Relaxed structures from a DFT study of interstitial H near the interface of Al2O3 on In-terminated InAs(001)

They can include metastable forms and reference structures, such as a clean host or a free molecule. Learned potentials proposed many of the starting structures, and made any amorphous part.

A periodic cell (Al62As40H3In48O104, net moment 1 μB), relaxed in r2SCAN:
257
Lattice="12.2171 0 0 0 12.2171 0 -0.1269 -0.2775 28.9809" pbc="T T T"
In 2.686 0.239 0.32
In 6.305 8.744 0.496
In 11.942 9.052 0.487
In 6.201 2.968 0.597
In 8.959 6.165 0.586
In 9.204 11.86 0.619
As 1.647 3.815 1.171
As 4.42 7.322 1.631
H 0.708 4.926 1.822
As 1.453 10.613 1.764
As 10.718 1.354 1.899
As 4.445 1.478 1.868
As 7.381 10.618 1.98
As 7.548 4.585 2.116
As 10.612 7.483 2.112
In 2.983 8.998 3.2
In 9.148 2.948 3.38
In 2.913 2.974 3.383
In 9.016 9.091 3.416
In -0.002 12.067 3.442
In 12.144 5.987 3.545
In 5.896 6.056 3.476
In 5.91 12.157 3.463
As 1.447 1.439 4.949
As 7.547 1.441 4.892
As 1.513 7.568 4.915
As 7.487 7.568 4.945
As 4.427 10.513 4.875
As 10.595 10.588 4.931
As 10.613 4.422 4.997
As 4.387 4.497 4.957
In 5.995 2.955 6.416
In 9.019 5.993 6.417
In 12.127 9.047 6.433
In 2.961 12.081 6.426
In 9.053 12.119 6.439
In 12.126 2.912 6.509
In 2.94 6.045 6.526
In 5.995 9.084 6.469
As 4.498 1.391 7.945
As 10.579 7.494 7.939
As 10.562 1.411 7.996
As 1.415 4.467 8.006
As 7.507 4.478 7.959
As 4.528 7.535 8.016
As 1.421 10.59 7.957
As 7.528 10.606 7.99
In 6.02 -0.079 9.537
In 2.965 2.915 9.474
In 9.032 2.964 9.487
In 12.046 5.945 9.513
In 6.021 5.971 9.546
In 9.055 9.024 9.467
In 3.004 9.114 9.461
In 12.099 12.092 9.478
As 1.473 7.501 10.856
As 1.4 1.411 11
As 4.502 4.385 11.026
As 7.565 7.5 11.044
As 10.588 10.558 10.978
As 7.536 1.478 11.06
As 10.541 4.412 11.098
As 4.469 10.637 11.055
In 2.927 5.969 12.408
In 0.01 9.029 12.367
In 9.085 -0.101 12.491
In 6.001 9.039 12.518
In 2.945 -0.014 12.575
In 12.079 2.839 12.591
In 9.085 6.013 12.637
In 5.997 2.928 12.67
As 4.364 7.52 13.917
As 10.824 7.522 13.914
As 1.424 4.447 13.984
As 1.395 10.595 13.979
As 7.477 10.678 13.953
As 10.637 1.244 14.197
As 4.446 1.404 14.235
As 7.45 4.554 14.209
In 9.2 9.174 15.162
In 8.765 2.616 15.381
In 3.177 3.307 15.528
In -0.007 5.961 15.533
In 2.918 9.156 15.522
In 5.714 6.022 15.638
H 8.229 7.726 15.65
In 11.992 11.694 15.731
In 5.876 11.896 15.729
O 7.19 1.35 16.01
O 4.72 10.104 16.126
O 10.993 9.916 16.263
O 4.001 5.026 16.513
O 10.867 5.12 16.743
O 6.372 7.559 16.927
O 1.378 6.719 16.991
O 3.763 7.715 17.142
O 1.182 0.081 17.22
Al 5.151 8.778 17.217
O 2.379 2.624 17.335
O 8.295 9.822 17.261
O 8.928 2.684 17.427
O 1.738 9.637 17.476
Al 3.024 6.113 17.585
O 9.739 7.737 17.592
Al 7.946 8.079 17.574
Al 9.782 5.96 17.736
Al 7.251 1.372 17.777
O 11.452 1.784 17.784
O 8.132 5.351 17.819
Al 10.733 9.204 17.849
O 6.002 0.092 17.946
Al 0.922 1.69 17.922
Al 1.326 8.083 18.127
O 8.653 0.474 18.443
Al 1.85 11.154 18.382
Al 8.663 10.966 18.526
Al 8.203 3.794 18.576
O 5.7 9.64 18.606
Al 9.976 1.765 18.706
O 6.712 2.803 18.736
O 10.424 10.676 18.796
O 2.604 4.88 18.948
O 11.993 8.468 18.909
O 3.417 11.49 18.924
Al 2.93 3.142 18.956
Al 5.093 11.25 18.999
O 2.419 7.361 19.306
O 7.563 7.723 19.306
O 5.503 5.142 19.432
O 10.014 5.894 19.477
O 1.59 2.13 19.585
O 9.196 3.055 19.864
Al 6.377 6.518 19.885
O 0.777 11.533 19.873
Al 5.783 3.555 20.048
O 8.034 10.236 19.953
O 4.221 2.648 20.084
Al 11.185 11.524 20.148
Al 6.568 9.172 20.19
O 10.607 0.949 20.302
O 0.228 6.189 20.327
O 5.268 7.835 20.345
Al 1.94 5.708 20.415
O 11.545 3.402 20.463
Al 11.13 5.048 20.523
Al 3.559 7.922 20.535
Al 11.638 7.833 20.559
Al 9.068 6.626 20.836
O 5.545 10.798 20.766
Al 0.83 2.804 21.024
O 9.895 8.172 20.953
O 7.464 6.085 21.235
O 2.979 9.431 21.224
Al 1.539 -0.056 21.403
Al 10.09 2.408 21.358
Al 8.928 9.746 21.425
O 3.097 6.52 21.493
O 10.609 10.545 21.518
O 3.294 0.093 21.62
Al 4.222 1.654 21.638
O 6.689 3.596 21.57
O 1.719 4.234 21.556
O 5.922 1.097 21.653
O 10.122 5.538 21.868
O 7.357 8.818 21.928
Al 4.089 10.66 21.927
O 0.309 8.287 21.951
O 0.83 1.405 22.085
Al 6.599 11.749 22.237
O 8.769 1.688 22.343
O 8.279 11.178 22.344
Al 1.665 9.341 22.5
O 0.852 10.941 22.46
Al 7.073 2.188 22.597
Al 7.09 5.159 22.707
O 3.826 2.717 22.928
O 10.991 2.984 22.914
O 5.285 5.184 22.989
Al 4.039 6.425 22.953
Al 11.426 10.77 23.091
O 4.832 7.937 23.152
O 5.368 10.942 23.172
Al 1.515 4.584 23.337
Al 8.985 0.214 23.44
O 0.143 5.621 23.396
Al 6.545 8.171 23.379
O 10.858 0.225 23.494
O 8.467 4.344 23.497
Al 12.08 1.702 23.627
Al 10.458 4.972 23.575
O 3.025 10.399 23.591
O 7.158 0.589 23.78
Al 0.029 7.436 23.783
O 1.809 8.222 23.823
Al 4.792 3.748 23.907
O 2.857 5.572 24.029
O 7.243 6.634 23.961
O 6.341 2.862 24.174
O 1.084 3.142 24.247
O 11.507 9.365 24.157
O 10.485 6.738 24.287
Al 4.269 11.323 24.446
O 8.948 11.361 24.946
O 4.494 0.702 25.048
O 6.59 9.095 24.962
Al 2.697 9.169 25.045
Al 8.36 3.634 25.1
O 0.679 0.882 25.184
Al 6.493 1.291 25.318
O 10.087 4.153 25.313
O 4.525 4.529 25.546
Al 7.504 10.488 25.527
Al 3.425 5.957 25.706
O 0.389 7.519 25.678
Al 1.334 2.449 25.841
Al 7.345 6.416 25.753
O 3.596 7.754 25.759
O 4.227 10.165 25.779
O 8.187 2.014 25.876
Al 12.004 9.264 25.882
Al 10.473 6.902 26.02
O 1.459 10.129 25.979
O 7.294 4.636 26.14
Al 5.228 8.447 26.168
O 6.459 11.749 26.217
O 11.409 10.918 26.369
Al 0.716 11.757 26.353
O 5.868 6.874 26.538
O 8.77 7.121 26.484
Al 9.734 11.185 26.539
Al 4.114 1.406 26.625
O 5.665 2.25 26.704
O 2.779 2.403 26.722
Al 5.713 4.048 26.746
Al 10.916 4.031 26.843
O 10.755 8.442 26.936
O 8.447 9.986 26.922
O 0.156 3.069 26.96
O 2.318 5.661 27.047
O 11.43 5.706 27.049
Al 5.123 10.991 27.116
Al 0.778 6.604 27.164
Al 8.736 1.79 27.578
O 4.06 -0.009 27.743
O 9.587 0.246 27.689
O 5.527 9.407 27.718
Al 9.115 8.585 27.751
O 0.97 0.31 27.937
O 10.043 2.924 27.917
H 9.173 5.084 28.108
O 5.119 4.273 28.387
O 0.954 7.579 28.551
In 11.886 1.912 28.703
O 7.572 1.538 28.828
In 3.255 5.145 28.94
O 8.027 7.756 28.925
O 10.019 9.775 28.955

A periodic cell (Al62As40H3In48O104, charge -1), relaxed in r2SCAN:
257
Lattice="12.2171 0 0 0 12.2171 0 -0.1269 -0.2775 28.9809" pbc="T T T"
In 2.607 0.618 0.413
In 6.239 8.707 0.543
In 12.024 9.145 0.546
In 9.006 6.226 0.646
In 9.258 11.749 0.707
In 6.199 3.081 0.775
As 1.683 3.156 1.149
As 4.324 7.274 1.599
As 1.555 10.74 1.766
As 10.664 1.335 1.934
As 4.694 1.34 2
As 7.425 10.536 2.04
As 10.705 7.531 2.142
As 7.581 4.71 2.22
H 1.173 5.153 2.578
In 3.134 9.069 3.166
In 3.106 2.837 3.43
In 9.191 3.019 3.421
In 5.849 6.218 3.475
In 9.084 9.067 3.483
In 0.031 12.078 3.451
In 0.099 6.082 3.562
In 6.138 12.143 3.614
As 4.5 10.57 4.938
As 1.471 1.456 4.979
As 7.664 1.523 5.012
As 10.702 4.526 4.979
As 4.415 4.555 4.959
As 7.52 7.59 5.01
As 1.579 7.735 4.959
As 10.628 10.628 4.979
In 6.013 3.026 6.434
In 9.079 6.016 6.426
In 2.996 12.114 6.449
In 9.135 -0.057 6.514
In 12.163 2.979 6.496
In 2.948 6.112 6.503
In 6.037 9.124 6.515
In 12.169 9.108 6.479
As 4.533 1.436 7.964
As 10.642 1.47 8.037
As 1.455 4.516 8.014
As 7.557 4.517 7.981
As 10.617 7.53 7.967
As 4.562 7.552 8.037
As 1.465 10.635 8.007
As 7.573 10.648 8.035
In 12.153 -0.082 9.514
In 2.996 2.957 9.473
In 9.065 2.99 9.498
In 12.077 5.971 9.521
In 9.09 9.05 9.488
In 3.041 9.13 9.474
In 6.047 -0.041 9.55
In 6.059 6.002 9.556
As 1.502 7.523 10.872
As 1.446 1.454 11.027
As 4.538 4.411 11.037
As 10.622 10.591 10.993
As 7.566 1.507 11.078
As 10.57 4.437 11.113
As 7.597 7.526 11.064
As 4.499 10.663 11.067
In 2.953 5.985 12.408
In 0.033 9.05 12.372
In 9.111 -0.078 12.497
In 6.023 9.059 12.521
In 2.973 0.004 12.584
In 12.097 2.858 12.599
In 9.103 6.023 12.644
In 6.019 2.946 12.677
As 4.388 7.533 13.919
As 10.841 7.538 13.912
As 1.448 4.46 13.986
As 1.415 10.612 13.986
As 7.496 10.7 13.955
As 10.656 1.262 14.209
As 4.471 1.415 14.247
As 7.469 4.565 14.224
In 9.201 9.172 15.147
In 8.775 2.62 15.389
In 3.185 3.307 15.53
In -0.005 5.96 15.52
In 2.93 9.156 15.513
In 5.717 6.019 15.638
H 8.211 7.737 15.633
In 11.994 11.693 15.726
In 5.886 11.893 15.731
O 7.203 1.345 16.02
O 4.731 10.103 16.132
O 10.992 9.916 16.255
O 4.007 5.024 16.519
O 10.845 5.111 16.703
O 6.373 7.549 16.94
O 1.377 6.705 16.981
O 3.765 7.71 17.133
O 1.187 0.067 17.218
Al 5.152 8.771 17.219
O 2.383 2.605 17.329
O 8.293 9.817 17.266
O 8.942 2.681 17.435
O 1.744 9.625 17.475
Al 3.024 6.108 17.59
O 9.73 7.725 17.572
Al 7.943 8.08 17.574
Al 9.769 5.946 17.711
Al 7.256 1.358 17.784
O 11.458 1.772 17.779
O 8.121 5.335 17.823
Al 10.724 9.194 17.833
Al 0.927 1.674 17.918
O 6.015 0.073 17.96
Al 1.323 8.07 18.113
O 8.659 0.465 18.447
Al 1.855 11.14 18.378
Al 8.656 10.957 18.533
Al 8.203 3.781 18.582
O 5.702 9.628 18.611
Al 9.984 1.757 18.703
O 6.713 2.79 18.73
O 10.417 10.66 18.789
O 2.601 4.855 18.94
O 11.985 8.448 18.884
O 3.423 11.485 18.914
Al 2.931 3.12 18.951
Al 5.097 11.235 19.009
O 2.423 7.33 19.278
O 7.572 7.707 19.308
O 5.494 5.122 19.422
O 10.019 5.885 19.449
O 1.591 2.111 19.581
O 9.195 3.041 19.869
Al 6.377 6.496 19.867
O 0.774 11.514 19.862
Al 5.776 3.537 20.038
O 8.022 10.228 19.961
O 4.222 2.619 20.073
Al 11.183 11.507 20.135
Al 6.562 9.149 20.197
O 10.61 0.934 20.293
O 0.226 6.166 20.301
O 5.265 7.808 20.324
O 11.546 3.383 20.443
Al 1.933 5.681 20.402
Al 11.126 5.027 20.497
Al 11.624 7.807 20.53
Al 3.556 7.896 20.513
Al 9.061 6.615 20.805
O 5.535 10.757 20.786
O 9.885 8.16 20.932
Al 0.826 2.784 21.02
O 7.463 6.064 21.218
O 2.962 9.404 21.18
Al 1.534 -0.083 21.396
Al 10.087 2.382 21.355
Al 8.917 9.725 21.429
O 6.705 3.578 21.544
O 3.094 6.494 21.47
O 10.588 10.536 21.498
O 3.286 0.057 21.609
O 5.928 1.062 21.617
Al 4.223 1.611 21.626
O 1.712 4.217 21.551
O 10.122 5.531 21.836
O 0.294 8.275 21.91
O 7.343 8.791 21.93
Al 4.068 10.613 21.933
O 0.821 1.378 22.072
O 8.767 1.655 22.34
Al 6.569 11.714 22.251
O 0.844 10.913 22.445
O 8.254 11.136 22.374
Al 1.659 9.301 22.48
Al 7.071 2.161 22.555
Al 7.094 5.145 22.695
O 3.866 2.693 22.905
O 10.988 2.951 22.892
Al 4.036 6.399 22.93
O 5.289 5.163 22.965
O 4.818 7.916 23.121
Al 11.416 10.745 23.062
O 5.31 10.97 23.2
Al 1.502 4.585 23.329
O 0.117 5.606 23.384
Al 6.524 8.153 23.389
Al 8.972 0.179 23.451
O 10.835 0.188 23.483
O 8.499 4.365 23.479
O 2.999 10.277 23.544
Al 12.064 1.673 23.606
Al 10.438 4.982 23.555
O 7.13 0.58 23.758
Al -0.008 7.425 23.767
O 1.771 8.152 23.788
Al 4.814 3.727 23.89
O 2.865 5.546 24.006
O 7.216 6.611 23.962
O 6.395 2.87 24.128
O 11.467 9.336 24.105
O 1.092 3.131 24.22
O 10.44 6.728 24.256
Al 4.148 11.259 24.454
O 3.91 0.61 25.006
Al 2.622 9.1 25.038
O 6.539 9.086 24.963
O 8.867 11.387 25.003
Al 8.383 3.643 25.077
O 0.63 0.892 25.154
Al 6.628 1.301 25.314
O 10.104 4.149 25.299
O 4.527 4.501 25.535
O 0.336 7.52 25.64
Al 7.417 10.491 25.552
Al 3.421 5.933 25.695
Al 1.297 2.435 25.81
Al 7.289 6.388 25.758
O 3.538 7.718 25.767
Al 11.932 9.262 25.844
O 4.145 10.109 25.798
O 8.237 2.012 25.85
O 1.386 10.114 25.901
Al 10.412 6.896 25.99
O 7.279 4.597 26.13
O 6.288 11.766 26.117
Al 5.168 8.446 26.197
O 11.34 10.933 26.308
Al 0.667 11.738 26.302
Al 4.024 1.347 26.547
O 5.577 2.167 26.482
O 5.809 6.861 26.514
O 8.712 7.07 26.493
Al 9.671 11.159 26.6
O 2.78 2.525 26.73
Al 5.72 3.94 26.715
Al 10.939 4.045 26.833
O 10.639 8.471 26.812
O 2.212 5.556 26.933
O 0.198 3.115 26.964
O 11.392 5.733 27.042
O 8.341 9.992 26.961
Al 0.748 6.625 27.128
Al 4.996 10.994 27.14
Al 8.719 1.814 27.592
Al 9.068 8.573 27.734
O 5.494 9.427 27.733
O 3.993 0.048 27.773
O 9.486 0.227 27.753
O 0.91 0.321 27.841
O 10.066 2.904 27.869
H 9.211 5.078 28.199
In 2.882 4.054 28.304
O 5.011 4.071 28.314
O 0.908 7.726 28.408
O 7.433 1.78 28.689
In 11.79 1.825 28.675
O 8.008 7.777 28.946
O 10.073 9.774 28.871

A periodic cell (Al62As40H3In48O104, charge +1), relaxed in r2SCAN:
257
Lattice="12.2171 0 0 0 12.2171 0 -0.1269 -0.2775 28.9809" pbc="T T T"
In 2.695 0.118 0.356
In 11.95 9.036 0.441
In 6.202 8.723 0.526
In 8.873 6.145 0.574
In 6.169 3.074 0.73
In 9.237 11.763 0.673
As 1.535 3.84 1.285
H 0.732 5.13 1.299
As 4.313 7.233 1.549
As 1.423 10.572 1.811
As 10.691 1.321 1.906
As 4.373 1.529 1.888
As 7.324 10.623 1.965
As 10.579 7.484 2.067
As 7.511 4.677 2.227
In 3.104 8.972 3.132
In 9.115 2.942 3.349
In 8.982 9.112 3.421
In 5.876 -0.034 3.474
In 2.946 3.03 3.5
In 5.815 6.233 3.473
In -0.005 12.079 3.47
In 11.905 6.249 3.86
As 7.532 1.459 4.892
As 1.573 7.631 4.936
As 4.405 10.534 4.89
As 10.586 10.593 4.934
As 1.435 1.462 4.971
As 10.579 4.377 5.029
As 4.426 4.579 4.997
As 7.491 7.603 4.981
In 5.998 2.981 6.432
In 2.963 12.106 6.444
In 9.041 12.128 6.443
In 8.996 6.013 6.455
In 5.998 9.134 6.49
In 12.127 9.08 6.466
In 12.142 2.917 6.563
In 2.928 6.053 6.579
As 10.582 7.508 7.95
As 4.5 1.417 7.954
As 10.547 1.419 8.004
As 1.407 4.486 8.047
As 7.507 4.488 7.982
As 4.532 7.566 8.024
As 1.427 10.615 7.971
As 7.528 10.638 8.015
In 2.971 2.928 9.498
In 9.037 2.977 9.513
In 12.034 5.968 9.548
In 9.056 9.044 9.482
In 3.008 9.132 9.483
In 12.091 12.105 9.495
In 6.018 -0.048 9.559
In 6.018 5.999 9.562
As 1.474 7.519 10.866
As 1.403 1.421 11.007
As 4.509 4.4 11.036
As 10.589 10.571 10.992
As 7.535 1.5 11.078
As 10.54 4.426 11.119
As 7.574 7.514 11.051
As 4.47 10.661 11.063
In 2.924 5.978 12.414
In 0.015 9.046 12.385
In 9.089 -0.079 12.502
In 6.008 9.058 12.519
In 2.948 0.002 12.595
In 12.083 2.847 12.605
In 6.002 2.948 12.694
In 9.081 6.026 12.662
As 4.361 7.542 13.899
As 10.83 7.533 13.92
As 1.432 4.45 13.991
As 1.395 10.614 13.991
As 7.482 10.695 13.951
As 10.637 1.261 14.208
As 4.459 1.411 14.25
As 7.448 4.573 14.234
In 9.208 9.193 15.159
In 8.771 2.636 15.401
In 3.179 3.306 15.542
In -0.009 5.957 15.539
In 2.925 9.169 15.52
In 5.682 6.043 15.63
H 8.226 7.752 15.64
In 11.993 11.716 15.746
In 5.895 11.897 15.748
O 7.204 1.356 16.031
O 4.733 10.111 16.123
O 11 9.929 16.26
O 4 5.025 16.522
O 10.829 5.129 16.719
O 6.378 7.561 16.92
O 1.378 6.703 16.992
O 3.772 7.708 17.102
O 1.197 0.074 17.226
Al 5.154 8.779 17.211
O 8.276 9.849 17.25
O 2.398 2.604 17.348
O 8.959 2.694 17.443
O 1.758 9.629 17.482
Al 3.028 6.113 17.605
O 9.737 7.754 17.581
Al 7.948 8.107 17.558
Al 9.785 5.978 17.749
Al 7.274 1.363 17.797
O 11.481 1.788 17.789
Al 10.754 9.203 17.843
Al 0.947 1.677 17.948
O 8.143 5.361 17.904
O 6.04 0.07 17.972
Al 1.341 8.071 18.12
Al 1.87 11.147 18.385
O 8.685 0.479 18.454
Al 8.667 10.97 18.528
Al 8.232 3.785 18.606
O 5.675 9.623 18.621
Al 10.008 1.768 18.713
O 6.748 2.791 18.756
O 10.429 10.665 18.794
O 12.007 8.45 18.897
O 3.435 11.506 18.921
Al 2.96 3.119 18.962
O 2.621 4.851 18.96
Al 5.106 11.241 19.018
O 2.467 7.329 19.263
O 7.567 7.745 19.283
O 5.51 5.127 19.44
O 10.097 5.938 19.479
O 1.623 2.115 19.616
Al 6.422 6.497 19.843
O 9.255 3.071 19.881
O 0.788 11.531 19.866
O 8.029 10.246 19.957
O 4.256 2.617 20.074
Al 5.803 3.544 20.05
Al 11.198 11.518 20.138
Al 6.579 9.149 20.185
O 10.642 0.949 20.304
O 0.281 6.172 20.333
Al 1.979 5.674 20.431
O 5.301 7.796 20.358
O 11.602 3.388 20.504
Al 11.18 5.032 20.512
Al 11.636 7.799 20.534
Al 3.59 7.902 20.5
Al 9.118 6.607 20.85
O 5.549 10.758 20.799
O 9.899 8.171 20.951
Al 0.892 2.802 21.071
O 7.512 6.053 21.194
O 2.983 9.401 21.183
Al 1.545 -0.06 21.4
Al 10.144 2.401 21.371
Al 8.933 9.734 21.418
O 3.132 6.514 21.479
O 10.595 10.56 21.508
O 3.301 0.063 21.607
O 5.971 1.065 21.615
Al 4.261 1.601 21.609
O 6.741 3.574 21.558
O 1.772 4.234 21.609
O 10.179 5.524 21.863
O 0.272 8.29 21.932
O 7.363 8.8 21.916
Al 4.076 10.625 21.934
O 0.86 1.398 22.126
Al 6.585 11.709 22.243
O 8.815 1.667 22.342
O 0.852 10.923 22.435
O 8.268 11.133 22.38
Al 1.66 9.308 22.459
Al 7.111 2.154 22.565
Al 7.142 5.127 22.669
O 3.907 2.663 22.902
Al 4.094 6.397 22.922
O 11.027 2.982 22.955
O 5.34 5.153 22.98
Al 11.433 10.761 23.065
O 4.849 7.917 23.192
O 5.299 11.033 23.214
Al 9.013 0.186 23.427
Al 1.585 4.62 23.397
O 0.174 5.611 23.445
Al 6.567 8.142 23.358
O 10.879 0.209 23.509
O 8.532 4.35 23.492
O 2.989 10.302 23.54
Al 10.506 4.957 23.574
Al 12.101 1.696 23.66
O 7.182 0.584 23.765
Al 0.014 7.434 23.786
O 1.754 8.189 23.789
Al 4.845 3.704 23.879
O 7.283 6.608 23.906
O 2.96 5.597 24.046
O 6.424 2.845 24.16
O 11.451 9.391 24.157
O 1.181 3.155 24.295
O 10.473 6.723 24.28
Al 4.106 11.319 24.44
O 6.588 9.06 24.945
Al 2.591 9.143 25.031
O 8.919 11.385 24.979
O 3.803 0.622 25.097
Al 8.421 3.643 25.088
O 0.619 0.943 25.27
Al 6.691 1.292 25.327
O 10.137 4.146 25.336
O 4.518 4.378 25.536
Al 7.466 10.479 25.496
Al 3.66 6.011 25.72
Al 7.262 6.367 25.68
O 0.356 7.573 25.664
O 3.463 7.805 25.813
O 4.189 10.139 25.751
O 8.271 2.03 25.9
Al 1.378 2.464 25.883
Al 11.93 9.285 25.877
O 1.396 10.163 25.947
Al 10.404 6.888 26.01
O 7.289 4.599 26.126
Al 5.133 8.459 26.067
O 6.348 11.754 26.092
O 5.609 6.744 26.217
Al 0.681 11.771 26.383
O 5.627 2.095 26.545
O 8.662 7.084 26.465
O 11.365 10.936 26.454
Al 4.055 1.312 26.637
Al 9.676 11.188 26.579
Al 5.748 3.876 26.677
O 2.807 2.475 26.934
Al 10.992 4.051 26.854
O 2.331 5.605 26.894
O 10.642 8.447 26.878
O 8.366 10 26.937
O 0.289 3.174 27.05
O 11.437 5.743 27.041
Al 0.825 6.623 27.085
Al 5.09 10.935 27.082
Al 8.768 1.835 27.633
O 5.535 9.339 27.649
Al 9.022 8.563 27.725
O 4.089 -0.062 27.813
O 9.463 0.22 27.758
O 10.148 2.895 27.909
O 1.009 0.345 27.961
H 9.193 5.051 28.129
O 5.058 4.099 28.285
In 2.951 4.177 28.289
O 0.956 7.634 28.455
O 7.508 1.795 28.778
In 11.921 1.932 28.77
O 7.935 7.727 28.907
O 9.982 9.699 28.959
